First-principles data

We ran r2SCAN meta-GGA on the (100) facet of Rb$_2$PdAgF$_6$ (space group I4/mmm) (6.1 Å thick film) (remark: doubtful: it includes the strain energy of another functional's geometry) and found that its surface formation energy is 0.4 J m-2.

In the lab, TiO2 (rutile, P42/mnm) shows a mean surface energy of 2.2 J/m² (surface enthalpy). We ran DFT-LDA on the (010) facet of TiO$_2$-II (8.1 Å thick film) and found that its surface formation energy is 1.2 J m-2.

We ran GGA-PBE on the (11-20) surface of Sn2SiC (space group R3m) (5.8 Å film) (remark: doubtful: it includes the strain energy of another functional's geometry) and found that its surface formation energy is 0.6 J m-2.

When the (100) facet of TaWMo (space group Fmm2) (7.9 Å thick film) is calculated with GGA-PBEsol, the surface formation energy is 3.8 J m-2.

When the (010) facet of InAlB$_2$Sb$_4$ (space group Cm) (10.1 Å thick film) is calculated with r2SCAN meta-GGA (remark: doubtful: it includes the strain energy of another functional's geometry), the surface formation energy is 0.3 J m-2.

When the (100) facet of Si$_3$C$_2$Ge (space group Imm2) (6.4 Å thick film) is calculated with PET-OMAD-S (machine-learned potential), the surface formation energy is 1.7 J m-2.

When a (010)-oriented surface of S1 Se1 Te1 Zn3 (space group Cm, monoclinic) (film thickness 8.2 Å) is calculated with Stillinger-Weber (force field), the surface formation energy is 0.9 J m-2.

We ran GGA-PBEsol on the (100) facet of TaIrSi$_2$ (space group Pmn2$_1$) (6.2 Å thick film) (remark: doubtful: it includes the strain energy of another functional's geometry) and found that its surface formation energy is 1.6 J m-2.

We ran DFT-LDA on the (11$\bar{2}$0) facet of CuPt-ordered InGaSb$_2$ (8.9 Å thick film) and found that its surface formation energy is 0.5 J m-2.

We ran GGA-PBEsol on the (010) facet of Nb$_2$AsP (space group Imm2) (15.3 Å thick film) and found that its surface formation energy is 2.8 J m-2.

When the (001) facet of IrCoSi$_2$ (space group P2$_1$) (4.6 Å thick film) is calculated with SevenNet-0 (machine-learned potential), the surface formation energy is 0.8 J m-2.

We ran rSCAN on the (100) facet of Pb$_5$SSe$_4$ (space group Immm) (8.7 Å thick film) (remark: doubtful: it includes the strain energy of another functional's geometry) and found that its surface formation energy is 0.3 J m-2.

Measurements on the (110) surface of ZnTe (F-43m) find a surface energy of 0.56 J/m² ((110) face, fracture energy, fracture experiments). When the (110) facet of ZnTe (6.6 Å thick film) is calculated with GGA-PBE, the surface formation energy is 0.3 J m-2.

When the (100) surface of α-TiO (space group C2/m) (12.3 Å film) is calculated with SevenNet-0 (machine-learned potential), the surface formation energy is 1.2 J m-2.

We ran SevenNet-0 (machine-learned potential) on the (101) surface of RuCuAl4 (space group P4/mmm) (6.7 Å film) and found that its surface formation energy is 1.1 J m-2.

We ran r2SCAN meta-GGA on the (11-20) surface of CdHgZn2S4 (space group P3m1) (9.8 Å film) (remark: doubtful: it includes the strain energy of another functional's geometry) and found that its surface formation energy is 0.3 J m-2.

When the (111) facet of Rh (10.9 Å thick film) is calculated with PET-MAD-S 1.6 (machine-learned potential), the surface formation energy is 2.3 J m-2.

When the (101) facet of BaMn$_2$P$_2$ (space group I4/mmm) (10.8 Å thick film) is calculated with PET-OMat-S (machine-learned potential), the surface formation energy is 1.1 J m-2.

We ran r²SCAN+D3(BJ) on the (010) facet of Ga$_3$PAsSb (space group Cm) (8.2 Å thick film) (remark: doubtful: it includes the strain energy of another functional's geometry) and found that its surface formation energy is 0.8 J m-2.

We ran GGA-PBE on the (001) facet of FeB-type HfSi (10.5 Å thick film) and found that its surface formation energy is 2.3 J m-2.

When the (010) facet of Bi$_3$SbSe$_3$Te$_3$ (space group Cm) (6.3 Å thick film) is calculated with PET-OMAD-S (machine-learned potential), the surface formation energy is 0.4 J m-2.

We ran GGA-PBE on the (0001) facet of β-Ge$_3$N$_4$ (space group P6$_3$/m) (7.7 Å thick film) (remark: doubtful: it includes the strain energy of another functional's geometry) and found that its surface formation energy is 1.9 J m-2.

When the (100) surface of In2GaSb2As (space group Imm2) (8.8 Å film) is calculated with GGA-PBE (remark: doubtful: it includes the strain energy of another functional's geometry), the surface formation energy is 0.3 J m-2.

We ran r2SCAN meta-GGA on the (001) facet of B27 TiSi (5.0 Å thick film) and found that its surface formation energy is 2.5 J m-2.

We ran GGA-PBE on the (100) surface of Ir3Rh (space group I4/mmm) (5.7 Å film) (remark: doubtful: it includes the strain energy of another functional's geometry) and found that its surface formation energy is 2.7 J m-2.

We ran GGA-PBEsol on the (10$\bar{1}$0) facet of NiFe (space group R$\bar{3}$m) (3.6 Å thick film) and found that its surface formation energy is 2.7 J m-2.

When the (11$\bar{2}$0) facet of SnSiC$_2$ (space group P3m1) (5.0 Å thick film) is calculated with GGA-PBE, the surface formation energy is 1.7 J m-2.

We ran PET-OMat-S (machine-learned potential) on the (001) facet of Cu$_2$As (space group P4/nmm) (17.8 Å thick film) and found that its surface formation energy is 0.6 J m-2.

When the (11-20) surface of Cr3Te2Se (space group P-6m2) (5.7 Å film) is calculated with GGA-PBE (remark: doubtful: it includes the strain energy of another functional's geometry), the surface formation energy is 0.5 J m-2.

We ran DFT-LDA on the (001) facet of PtCu$_2$ (space group I4/mmm) (4.9 Å thick film) (remark: doubtful: it includes the strain energy of another functional's geometry) and found that its surface formation energy is 2.1 J m-2.

We ran GGA-PBEsol on the (001) facet of PtPdTe$_4$ (space group P2$_1$/c) (6.6 Å thick film) and found that its surface formation energy is 0.4 J m-2.

We ran r²SCAN+rVV10 on the (010) facet of monoclinic KO$_3$Cl (11.2 Å thick film) (remark: doubtful: it includes the strain energy of another functional's geometry) and found that its surface formation energy is 0.3 J m-2.